CaMnOsP$_{2}$ (calcium manganese osmium phosphide) (I$\bar{4}$m2) by DFT (r2SCAN) => density of states at the Fermi level with spin-orbit coupling 0.40 per eV per atom, spin-orbit-corrected cohesive energy E$_{coh}$ 4.74 eV/atom
Ba$_{2}$Au$_{3}$Ga$_{4}$Si (barium gold gallium silicide) (P$\bar{4}$m2) by DFT (r2SCAN) => density of states at the Fermi level with spin-orbit coupling 0.51 per eV per atom